DFT results

Within DFT (PBEsol), Bi substituting for Se in wurtzite ZnSe (P63mc) (1 in 18) (remark: doubtful: the moment doesn't fit the electron count, so bands are partly filled on this k-mesh) is found to have a total magnetic moment per cell of 0.501 μ_B and a highest spin moment of any atom of 0.097 μ_B.
A C-on-O substitution (C(O)) (5-fold site) in YAP (YAlO3) (1/24 substitution) was studied in r2SCAN meta-GGA, where its total magnetic moment per cell equals 2 μ_B and its highest spin moment of any atom equals 1.055 μ_B.
A Ga-on-Sn substitution (Ga(Sn)) in Ca6SnO8 (Fm-3m, No. 225) (1/4 substitution) was studied in SCAN+rVV10, where its total magnetic moment per cell equals 1 μ_B and its highest spin moment of any atom equals 0.128 μ_B.
A Ge-on-P substitution (Ge(P)) (site 3 of 4) in In4Al3P4As3 (Cm, No. 8) (1/12 substitution) was studied in HSE06 hybrid DFT (remark: doubtful), where its total magnetic moment per cell equals 0.000 μ_B and its highest spin moment of any atom equals 0.000 μ_B.
Within PBEsol+SOC, a Nb-on-Zr substitution (Nb(Zr)) in Tl2ZrBr6 (R-3, No. 148) (1/4 substitution) is found to have a total magnetic moment per cell of 0.994 μ_B, a highest spin moment of any atom of 0.712 μ_B and a maximum absolute m_orb over all atomic sites of 0.164 μ_B.
Within rVV10, a Li-on-Ge substitution (Li(Ge)) in SrGeBr4 (C2, No. 5) (1/6 substitution) is found to have a total magnetic moment per cell of 0.982 μ_B and a highest spin moment of any atom of 0.164 μ_B.
A neutral C-on-N antisite in AgNCO (R-3) (24-atom cell) was studied in r2SCAN meta-GGA, where its total magnetic moment per cell equals 1 μ_B and its highest spin moment of any atom equals 0.194 μ_B.
A F-on-O substitution (F(O)) (site 2 of 3) in BaV2O6 (C2/m, No. 12) (1/36 substitution) was studied in DFT (PBEsol), where its total magnetic moment per cell equals 1 μ_B and its highest spin moment of any atom equals 0.161 μ_B.
The neutral F interstitial (F(i)) in LaNiO6At (P312, No. 149) (27 atoms/cell) was studied in LDA+U, where its total magnetic moment per cell equals 0.926 μ_B and its highest spin moment of any atom equals 0.122 μ_B.
A N-on-O substitution (N(O)) in Sr2OBr2 (Ibam, No. 72) (1/6 substitution) was studied in DFT (PBEsol), where its total magnetic moment per cell equals 1 μ_B and its highest spin moment of any atom equals 0.769 μ_B.
Within r2SCAN meta-GGA, P substituting for Sn in cubic Ca2Sn (Fm-3m) (1 in 8) (remark: doubtful: the moment doesn't fit the electron count, so bands are partly filled on this k-mesh) is found to have a total magnetic moment per cell of 0.778 μ_B and a highest spin moment of any atom of 0.020 μ_B.
An Al-on-Ta substitution (Al(Ta)) in wolframite-type ScTaO4 (1/4 substitution) was studied in r²SCAN+D3(BJ), where its total magnetic moment per cell equals 2 μ_B and its highest spin moment of any atom equals 0.737 μ_B.
An Er-on-Sc substitution (Er(Sc)) in ScAlO3 perovskite (1/8 substitution) was studied in DFT (PBEsol), where its total magnetic moment per cell equals 3 μ_B and its highest spin moment of any atom equals 2.868 μ_B.
Within DFT (PBEsol), P substituting for O in Ni2GeO4 (Fd-3m) (1 in 32) is found to have a total magnetic moment per cell of 29 μ_B and a highest spin moment of any atom of 1.546 μ_B.
Within DFT (PBEsol), a Ti-on-Sc substitution (Ti(Sc)) (14-fold site) in Sc3CoCu2 (P4/mmm, No. 123) (1/12 substitution) (remark: doubtful) is found to have a total magnetic moment per cell of 0.494 μ_B and a highest spin moment of any atom of 0.226 μ_B.
A Mo-on-vanadium substitution (Mo(V)) in Cu3VS4 (I-42m, No. 121) (1/4 substitution) was studied in r2SCAN meta-GGA, where its total magnetic moment per cell equals 1.001 μ_B and its highest spin moment of any atom equals 0.609 μ_B.